initially clean β-Si3N4(10-10) with 2.3 N/nm² replaced by Cl (3 Cl per N), reaction N(surface) + 3 HCl(g) → 3 Cl(surface) + NH3(g), 1.32 nm² supercell; RPBE//r2SCAN+rVV10 (remark: not checked against measurements; a rebuilt layer, which a real surface needn't reach); mean ΔE_rxn from zero up to this coverage: -3.77 eV; average reaction energy from 1.5 per nm² to this coverage: -2.01 eV
initially clean Al(111) after adsorption of 7.3 Cl atoms per nm², reaction 1/2 Cl2(g) → Cl(surface), 0.83 nm² supercell; r2SCAN+rVV10 (remark: this method missed its lab check; a rebuilt layer, which a real surface needn't reach); mean ΔE_rxn from zero up to this coverage: -2.35 eV; average reaction energy from 4.8 per nm² to this coverage: -2.51 eV
initially clean a-HfO2 after O → 2 F exchange at 0.8 O sites per nm², reaction O(surface) + 2 HF(g) → 2 F(surface) + H2O(g), 1.20 nm² supercell; r2SCAN+rVV10 (remark: not checked against measurements; one patch of a glass that a learned potential made); mean ΔE_rxn from zero up to this coverage: -3.09 eV
Cl-substituted anatase TiO2(101), with 0.9 O/nm² of the initially bare surface replaced by 2 Cl per O, reaction O(surface) + Cl2(g) → 2 Cl(surface) + 1/2 O2(g), 1.16 nm² supercell; RPBE//r2SCAN+rVV10 (remark: not checked against measurements); mean ΔE_rxn from zero up to this coverage: 0.17 eV
H-passivated Si(111) slab, one H per top Si atom, with 5.2 H per square nanometre adsorbed on it, reaction H(g) → H(surface), 1.15 nm² supercell; rev-vdW-DF2//r2SCAN+rVV10 (remark: r2SCAN+rVV10 missed its lab check on metals; a rebuilt layer, which a real surface needn't reach); mean ΔE_rxn from zero up to this coverage: -2.32 eV
initially bare, fully dehydroxylated (siloxane-bridged) α-quartz SiO2(0001) after loss of 2.8 O/nm² and uptake of 2 Cl per O lost, reaction O(surface) + 2 HCl(g) → 2 Cl(surface) + H2O(g), 1.44 nm² supercell; RPBE//r2SCAN+rVV10 (remark: not checked against measurements; a rebuilt layer, which a real surface needn't reach); mean ΔE_rxn from zero up to this coverage: 0.38 eV; average reaction energy from 1.4 per nm² to this coverage: 0.44 eV
initially bare Cu(111), after adsorbing 9.1 Br per nm², reaction Br(g) → Br(surface), 0.66 nm² cell; r2SCAN+rVV10 (remark: this method missed its lab check; a rebuilt layer, which a real surface needn't reach); mean ΔE_rxn from zero up to this coverage: -2.76 eV
Ir(111), with a quarter layer of O in fcc hollows (2×2), after adsorbing 11.8 Cl per nm², reaction Cl(g) → Cl(surface), 1.02 nm² supercell; rev-vdW-DF2//r2SCAN+rVV10 (remark: r2SCAN+rVV10 missed its lab check; a rebuilt layer, which a real surface needn't reach; r2SCAN+rVV10's magnetism here may be an artefact); mean ΔE_rxn from zero up to this coverage: -2.40 eV
4H-SiC(0001), with one H on each top Si atom, after adsorbing 6.1 O per nm², reaction H2O(g) → O(surface) + H2(g), 0.98 nm² supercell; RPBE//r2SCAN+rVV10 (remark: r2SCAN+rVV10 missed its lab check on metals; a rebuilt layer, which a real surface needn't reach; on the hexagonally stacked one of this polytype's two terraces; this coverage is unstable against its neighbours, or a lower structure was missed); mean ΔE_rxn from zero up to this coverage: -0.93 eV
AlN(10-10), with one F on each top Al and one H on each top N, after replacing 4.3 N per nm² by 3 F each, reaction N(surface) + 3 HF(g) → 3 F(surface) + NH3(g), 0.93 nm² supercell; HSE06//r2SCAN+rVV10 (remark: not checked against measurements; a rebuilt layer, which a real surface needn't reach); mean ΔE_rxn from zero up to this coverage: -2.55 eV; average reaction energy from 3.2 per nm² to this coverage: -3.15 eV
NiAl(110) slab, initially bare, with N surface coverage of 1.1 atoms per square nanometre, reaction N(g) → N(surface), 0.92 nm² supercell; RPBE//r2SCAN+rVV10 (remark: r2SCAN+rVV10 missed its lab check); mean ΔE_rxn from zero up to this coverage: -4.85 eV
TiN(100), bare before modification, with each of 1.4 N per nm² replaced by 3 F, reaction N(surface) + 3 HF(g) → 3 F(surface) + NH3(g), 0.71 nm² supercell; rev-vdW-DF2//r2SCAN+rVV10 (remark: not checked against measurements); mean ΔE_rxn from zero up to this coverage: -3.06 eV
GaN(0001), with OH on three in four of the top Ga atoms and H2O on the rest, after adsorbing 3.8 HF per nm², reaction HF(g) → HF(surface, split or whole), 1.05 nm² cell; RPBE//r2SCAN+rVV10 (remark: not checked against measurements; a rebuilt layer, which a real surface needn't reach; the polar slab has an unscreened field; the starting surface has a lower form); mean ΔE_rxn from zero up to this coverage: -0.65 eV; average reaction energy from 1.9 per nm² to this coverage: -0.54 eV
hydroxylated β-Ga2O3(010) surface (initially 5.8 terminal OH nm⁻² and 5.8 bridging OH nm⁻²) at an adsorbed HF coverage of 1.5 nm⁻², reaction HF(g) → HF(surface, split or whole), 1.37 nm² supercell; RPBE//r2SCAN+rVV10 (remark: not checked against measurements); mean ΔE_rxn from zero up to this coverage: -0.74 eV; average reaction energy from 0.7 per nm² to this coverage: -0.71 eV
initially clean Ru(0001) after adsorption of 15.9 Br atoms per nm², reaction HBr(g) → Br(surface) + 1/2 H2(g), 0.76 nm² supercell; RPBE//r2SCAN+rVV10 (remark: r2SCAN+rVV10 missed its lab check; a rebuilt layer, which a real surface needn't reach); mean ΔE_rxn from zero up to this coverage: -0.13 eV
fluorinated α-Al2O3(0001), with 15.3 bridging F per nm², after replacing 2.2 O per nm² by 2 F each, reaction O(surface) + F2(g) → 2 F(surface) + 1/2 O2(g), 1.37 nm² supercell; rev-vdW-DF2//r2SCAN+rVV10 (remark: not checked against measurements; a rebuilt layer, which a real surface needn't reach); mean ΔE_rxn from zero up to this coverage: -3.54 eV